Q: What does optB86b-vdW give for Ba4O3 (space group R-3m)?
A: The density ρ is 5.54 g cm⁻³, the signed distance to the hull of all other phases (positive above) is 46 meV atom⁻¹ and the DOS at the Fermi level is 0.42 per eV per atom.

Task: estimate the r2SCAN result for Pt7Li (space group Fm-3m).
Answer: density ρ 19.25 g cm⁻³, signed distance to the hull of all other phases (positive above) -37 meV atom⁻¹, cohesion energy 5.44 eV/atom and DOS at the Fermi level 1.09 per eV per atom